First-principles data

Within HSE06+D3(BJ)//r2SCAN+rVV10, a 6-atom Fe cluster on bare Si(100), with buckled dimers (p(2×2)) (lowest form found, unreacted with the surface) (remark: the same calculation in r2SCAN+rVV10 missed its lab check; an atom lies within the surface; the lowest form lies wholly beneath the top layer; the intact adatom is only metastable; another search's cluster is lower in this method; a larger cell may hold a lower, longer shape; the program warned about an electronic state; its magnetic state differs between methods; the flat form isn't level) is found to have an Eb/n relative to isolated adatoms (positive = attractive) of 0.13 eV.

Within DD-PBE0 on HSE06 geometries, iridium replacing silicon in 4H-SiC [P6_3mc, no. 186] (4H polytype, charge 0, spin 1/2, on the hexagonal site of Si, about Cs symmetry, nucleus: C with 3 Si at 1.84 to 1.86 Å and 1 Ir at 2.05 Å, 2.05 Å from the atom with the most spin) is found to have an isotropic ¹³C hyperfine coupling constant of 25.0 MHz, a dipolar ¹³C hyperfine coupling constant T (A∥ = a_iso + 2T) of 11.8 MHz and a N↑ − N↓ in the atom's Voronoi cell of 0.132 electrons.

An oxygen–oxygen defect pair (O_i–O_i) in orthorhombic HfO2 [Pca2_1, no. 29] (charge -1, spin 1/2, about C1 symmetry, nucleus: Hf with 7 O at 2.05 to 2.24 Å, 2.05 Å from the atom with the most spin) was studied in PBEsol on HSE06 geometries (remark: this charge is never the stable one; the electron may be partly the host's own; the isotropic part lacks core polarization), where its ¹⁷⁷Hf Fermi contact hyperfine interaction equals -8.63 MHz and its ¹⁷⁷Hf dipolar HFC A_dip (A∥ = A_iso + 2A_dip) equals -0.31 MHz.

Within r2SCAN+rVV10, one strontium atom on free-standing monolayer 1H-MoSe2 with one molybdenum vacancy (remark: this method missed its lab check) is found to have a depth of the deepest binding site below the free-atom energy (positive if bound) of 5.15 eV, a transition-state energy relative to the isolated atom, for passage through the sheet of -3.50 eV, a most favourable site energy per Sr atom relative to bulk Sr of -3.17 eV, an energy relative to bulk Sr at the transition state for passing through of -1.52 eV, a ΔE at the most stable site, relative to an adatom on the defect-free sheet of -3.69 eV and a saddle-point energy for permeation through the sheet, relative to an adatom on the pristine sheet of -2.04 eV.

loss of one H atom from adsorbed CHNH2 to the surface, forming CNH2* and H*, on Al-terminated Ni2Al3(10-11) was studied in r2SCAN+rVV10//rev-vdW-DF2 (remark: not checked against measurements), where its ΔE_rxn (species adsorbed separately) equals -0.11 eV.

Within r²SCAN, one additional O atom incorporated in an amorphous W39Si23N38 matrix (in one cell, at the most stable site, with nearby atoms Si 1.69, Si 1.74, W 2.17 Å away) (remark: a learned potential made the glass) is found to have a QTAIM charge on O of -1.58 e, an O partial volume (approx.) of 7.8 Å3 and a Δr_max over all host atoms (found for Si) of 1.00 Å.

Within r2SCAN+rVV10, a surface O atom (bonded to 2 La, and to Al of the adsorbate; 0.1 Å below the adsorbate-free surface's top heavy atom; one of 2 alike) beside the adsorbed product of the step O-H* + O-AlMeCl* → (O)2AlCl* + CH4 (earlier: AlMe2Cl monomer binds at O-H and loses Me as CH4) on (0001) face of hexagonal-phase La2O3 after hydroxylation, with OH at an areal density of 10.0 nm⁻² (adsorbed at a surface density of 0.83 × 10¹⁴ per cm²) (remark: one of several forms of this termination; the surface is metastable, as it has a lower form; the product may have lower forms) is found to have a shortest O–La bond length of 2.39 Å, an O-La bond length (max) of 2.48 Å and an oxygen–aluminum bond distance to the adsorbate of 1.74 Å.

Within harmonic transition-state theory on rev-vdW-DF2, the surface step CH2CH(CH)O* + O* → CHCH(CH)O* + OH* on the (100) face of rhodium (remark: this method missed its lab check on barriers) is found to have a log10 of the forward rate coefficient in s⁻¹ per surface site at 200 °C, for unit coverages of the reactants of 1.9, a log10 of the forward rate coefficient in s⁻¹ per surface site at 300 °C, for unit coverages of the reactants of 3.7, a log10 of the forward rate coefficient in s⁻¹ per surface site at 400 °C, for unit coverages of the reactants of 5.1 and a lg(k_rev/s⁻¹) at 300 °C, site-normalised, unit coverages of 4.4.

cobalt replacing aluminum at a Σ5 (210)[001] symmetrical tilt boundary in CsCl-structured NiAl (5.45 solutes per nm² of boundary) was studied in PBEsol + Landauer transport (remark: the same calculation in r2SCAN missed its lab check on pure metals' clean boundaries; what a magnetic solute adds depends strongly on the functional; may not be converged), where its spin-resolved specific resistance (spin up) equals 2.00 fΩ m² and its spin-down resistance-area product equals 2.90 fΩ m².

the reaction Ru(acac)3* → Ru(CH3C(O)CC(CH3)O)(acac)2* + H* on Al-terminated RuAl(100) precovered with 4.3 C2H5 per nm² (1.61 nm² cell, acac: acetylacetonate) was studied in harmonic transition-state theory on RPBE//rev-vdW-DF2 (remark: may be too fast, as any rise to the separated fragments isn't counted; the reactant is unbound in this method, so this means little), where its base-10 logarithm of the forward reaction rate constant in s⁻¹ at 200 °C equals -5.9, its base-10 logarithm of the forward reaction rate constant in s⁻¹ at 300 °C equals -2.5 and its base-10 logarithm of the forward reaction rate constant in s⁻¹ at 400 °C equals -0.1.

Cl2 adsorbed on GaN(0001), with OH on three in four of the top Ga atoms and H2O on the rest (coverage 0.95 per nm², intact) was studied in r2SCAN+rVV10 (remark: the slab has an unscreened polarization field; the surface is metastable, as it has a lower form), where its Bader net charge on the adsorbed molecule or its fragments equals -0.13 e and its change in vacuum level on adsorption equals 0.41 eV.

An O atom (neighbours Ga at 1.81 Å (which has 4 O), Ga at 1.92 Å (5 O), Ga at 1.97 Å (5 O)) in amorphous mixed oxide of indium, gallium and zinc in the atomic proportions 1:4:1 (defect-free quenched configuration #8, spectral broadening 1 eV, measured ZnO peak used as the energy calibration standard) was studied in LAK with a full core hole on r2SCAN geometries (remark: not checked against measurements; a learned potential made the glass), where its absolute height of the 1st of 2 peaks in the oxygen K-edge absorption spectrum equals 1.57 Mb and its O K-edge absorption cross section at the 2nd of 2 peaks equals 0.56 Mb.

Within PBEsol on rescaled r2SCAN geometries, a free-standing 0.82 nm diameter [0001] nanowire of VSi2 [P6222] (27 atoms per repeat, as V9Si18, 300 K, current along the wire) (remark: not checked against measurements; another spin state competes) is found to have a conductance in the ballistic limit (Fermi energy shifted by -0.2 eV) of 2.06 G₀, a conductance in the ballistic limit (Fermi energy shifted by -0.1 eV) of 1.67 G₀, a conductance in the ballistic limit (Fermi energy shifted by +0.1 eV) of 1.49 G₀ and a conductance in the ballistic limit (Fermi energy shifted by +0.2 eV) of 2.62 G₀.

Within r²SCAN, magnesium replacing silicon in hexagonal Ti5Si3 [P6_3/mcm, no. 193] is found to have a local magnetic moment on Mg of 0 μB, a relaxation volume of 7.8 Å3, a closest Mg-Ti contact of 2.67 Å and a closest Mg-Si contact of 2.92 Å.

Germanium diffusing interstitially in hexagonal Pd2Si [P-62m, no. 189] was studied in r²SCAN (remark: not checked against measurements), where its diffusion barrier along [001] equals 3.17 eV, its upper bound on the migration barrier for three-dimensional diffusion equals 3.71 eV and its highest saddle-point energy along the Ge diffusion path relative to bulk Ge equals 3.54 eV.

Within r2SCAN-D4//ωB97X-D3(BJ), the gas-phase conversion of Ta(CH3)3Cl2 to Ta(CH3S)(CH3)2Cl2 via protonolysis by CH3SH with release of CH4 (remark: the same calculation in ωB97M-V missed its lab check on transition metals' reaction enthalpies) is found to have a heat of reaction ΔH at 298 K of -110.4 kJ mol⁻¹.

Within r2SCAN on HSE06 geometries, Ni on Zr's site in monoclinic ZrO2 [P21/c] (charge 0, spin 1, about C1 symmetry, nucleus: Ni with 6 O at 1.86 to 2.18 Å, part of the defect and with the most spin) (remark: transition-metal guests' couplings missed their lab check; a lower, rearranged state exists; the orbital term is left out, and may be large) is found to have a ⁶¹Ni anisotropic hyperfine interaction constant b (A∥ = a + 2b) of -32.0 MHz.

An In atom (bonded to 5 O; 3.65 Å from the defect) at an O vacancy holding one H (charge +1; as H on metal; the missing O was bonded to 2 In and 2 Zn; nearest metals Zn at 1.9 Å, In at 2.2 Å, In at 2.4 Å, Zn at 2.7 Å and Zn at 3.6 Å) in amorphous InZnO_x (In/Zn = 1/5) was studied in HSE06 on r2SCAN geometries (remark: such values missed their lab check, which had only other elements; a learned potential made the glass), where its ¹¹⁵In NMR quadrupolar coupling parameter C_Q equals 342 MHz.

Within r2SCAN ΔSCF on r2SCAN+rVV10 geometries, a C atom (in C2H6N; bonded to 3 H and N; C-N 1.45 Å; one of 2 alike) of the adsorbed product of the step Hf(NMe2)3* → Hf(NMe2)2* + NMe2* (earlier: Hf(NMe2)4 dissociates at its bond to NMe2) on clean amorphous InGaZnO4 surface (adsorbed at a surface density of 0.86 × 10¹⁴ per cm²) (remark: its lab check passed, but had no case like this; one small patch, and a learned potential made the glass; the product may have lower forms) is found to have an EB(C 1s) (adsorbate-free surface E_vac = 0, calibrated to one experimental line) of 290.95 eV.

Within ωB97M-V//ωB97X-D3(BJ), the gas-phase oxidative addition CuCp + CH3OH → CuH(CH3O)Cp is found to have an Eckart-barrier tunneling enhancement factor at the highest saddle point at 100 °C of 1.4, an Eckart-barrier tunneling enhancement factor at the highest saddle point at 200 °C of 1.2, an Eckart-barrier tunneling enhancement factor at the highest saddle point at 300 °C of 1.1 and an Eckart-barrier tunneling enhancement factor at the highest saddle point at 400 °C of 1.1.

An In atom (bonded to 5 O at 2.03 to 2.42 Å) in amorphous mixed oxide of indium, gallium and zinc in the atomic proportions 10:1:1 (sample 6, generated by quenching, no defect introduced) was studied in r²SCAN (remark: such values missed their lab check, which had only other elements; a learned potential made the glass), where its ¹¹⁵In NMR quadrupolar coupling parameter C_Q equals -330 MHz and its asymmetry ηQ of the quadrupole coupling tensor equals 0.12.

A carbon–yttrium defect pair (C_O–Y_Al) in alpha-Al2O3 (charge +1, spin 1/2, about C1 symmetry, nucleus: Al with 6 O at 1.84 to 1.97 Å, 2.88 Å from the atom with the most spin) was studied in PBEsol on HSE06 geometries (remark: a lower, rearranged state exists), where its e²qQ/h of ²⁷Al equals 4.18 MHz and its N↑ − N↓ in the atom's Voronoi cell equals 0.007 electrons.

Within dielectric-dependent r2SCAN hybrid on r2SCAN geometries, V_O at the c-type threading screw dislocation in hexagonal ZnO [P6_3mc, no. 186] (b = [0001], line direction [0001], lowest-energy core found, one defect every 10.4 Å along the line) (remark: the same calculation in r2SCAN missed its lab check in Si) is found to have a segregation energy to the dislocation for charge state +2, sign chosen so that positive means attraction of 2.52 eV.

Within DD-PBE0 on HSE06 geometries, a vacancy of Ge next to interstitial H in diamond-cubic Ge [Fd-3m] (at the measured lattice, charge -2, spin 1/2, about Cs symmetry, nucleus: Ge with 3 Ge at 2.47 to 2.54 Å and 1 H at 2.64 Å, with the most spin, mean of 2 alike) (remark: probably depends on the cell's size; sensitive to the k-mesh; the isotropic part lacks core polarization) is found to have a ⁷³Ge isotropic HF parameter a of -135 MHz and an anisotropic ⁷³Ge hyperfine coupling constant b (A∥ = a + 2b) of -5.31 MHz.

the gas-phase dissociative electron attachment e⁻ + MgCp(vinyl) → Mg(vinyl) + Cp⁻ was studied in PBE0-D3(BJ)//ωB97X-D3(BJ) (remark: not checked against measurements), where its thermodynamic threshold energy at 0 K equals 1.76 eV.

Within ωB97M-V//r2SCAN+rVV10, the etch step *TiCl + HCl(g) → *TiCl-Cl + H (on 1 O) (HCl splitting its H-Cl bond; once the site has reacted with 1 HCl) on bare anatase TiO2(001) (1.28 nm² supercell) (remark: not checked against measurements; other bonds change too; the product isn't quite the equation's; the surface is metastable, as it has a lower form) is found to have a reaction energy relative to the separated reactants of -0.71 eV.

Within harmonic transition-state theory on RPBE//rev-vdW-DF2, the reaction Mo(acac)3* → Mo(acac)2* + acac* on Mo(110) precovered with 24.0 B per nm² (1.75 nm² cell, acac: acetylacetonate) (remark: the search may have missed a lower arrangement of the layer; DFT didn't follow the whole path; may be too fast, as any rise to the separated fragments isn't counted) is found to have a common logarithm of the reaction probability per molecule striking the surface from the gas at 300 °C of -16.6.

Within DD-RSH-CAM, Pb on Ga's site in Ga7AlAs8 [F-43m] (an ordered alloy, on the 4a site with 4 As neighbours at a mean 2.46 Å) (remark: spin-orbit coupling matters here, and is left out; a charge may not be stable; this method missed its lab check) is found to have an ε(0/+) − Ev of 1.48 eV, an Ec − ε(0/+) of 0.23 eV, an ε(-/0) − Ev of 1.70 eV and an Ec − ε(-/0) of 0.01 eV.

Within r²SCAN, a Ga atom (neighbours O at 1.78, 1.82 and 1.88 Å; H at 1.67 Å; nearest metal Ga at 2.93 Å; 1.67 Å from the defect) at an O vacancy holding one H (charge +1; as H on metal; the missing O was bonded to 2 Ga; nearest metals Ga at 1.8 Å, Ga at 2.0 Å, Ga at 2.7 Å, In at 3.3 Å and In at 3.6 Å) in amorphous InGaO_x (In/Ga = 1/2) (remark: such values missed their lab check; a learned potential made the glass) is found to have a ⁷¹Ga C_Q of 26.3 MHz and an asymmetry ηQ of the quadrupole coupling tensor of 0.87.

Within r2SCAN+rVV10, the etch step (*O)SiF3 + HF(g) + H2O(g) → *OH + H2O(g) + SiF4(g) (HF breaking the last Si-O back bond, with H2O as the proton's relay; once the site has reacted with 2 HF) on α-cristobalite SiO2(101) surface with 4.9 NH2 groups per nm² (cell area 1.63 nm²) (remark: a proton is already shared or passed in the adsorbed state; the saddle covers only a later part of the step; the surface is metastable, as it has a lower form) is found to have a ZPE correction to Ea (adsorbed state → TS) of 0.03 eV.

The bound B–vacancy pair, with the vacancy on the Al site, in hexagonal AlTi2N [P6_3/mmc, no. 194] (B coordinated by 6 Al and 6 Ti) was studied in r²SCAN, where its lowest of the three local vibrational mode energies of B (host atoms fixed) equals 17 meV, its intermediate ħω of the three localized B modes in a rigid host lattice equals 19 meV and its energy of the highest of the three local vibrational modes of B in a frozen host lattice equals 34 meV.

An O atom (bonded to 1 In and 2 Ga; to 1 In, 2 Ga and 1 Zn without the defect; 3.01 Å from the defect) at interstitial H (charge +1; as a hydroxyl; nearest metals Ga at 2.4 Å, Ga at 2.6 Å, In at 2.7 Å, Ga at 2.8 Å and Ga at 3.0 Å) in amorphous In-Ga-Zn oxide (In:Ga:Zn = 2:3:1) was studied in LAK on r2SCAN geometries (remark: such values missed their lab check; a learned potential made the glass), where its C_Q(¹⁷O) equals 4.98 MHz.